First-principles data

Formula; System; Functional; Remark; Integrated IR absorption intensity per cell, polarised along the surface normal [km/mol]
α-cristobalite SiO2(101) with 4.9 NH2 per nm²; "band of the rock of NH2 bonded to Si (mixed with the Si-N stretch of NH2 bonded to Si; motion of the slab's own bonds; 8 modes per cell) at the reacting site before the step N-H* + HfCl4 → N-HfCl3* + HCl, 1.6 nm² cell"; HSE06-D3(BJ); "not checked against measurements; one of several forms of this termination"; 21
Si(001)-2×1 with all other surface sites capped by H; "band of the scissor of GeH2 bonded to two Si (one mode per cell) at the reacting site before the step Cl* + H* → HCl(g) (with one atom from each of two neighbouring top atoms that aren't dimerised (SiH-Cl and GeH-H); each site atom also has an outer H), cell covering 2.4 square nanometres"; rev-vdW-DF2; not checked against measurements; 14